Simulation summary

SiS [Cmc21], sheet, 2 layers; rVV10; energy of cleavage: 0.34 J/m²
AlCl3 [R-3], sheet, 2 layers; HSE06+D3; energy of cleavage: 0.15 J/m²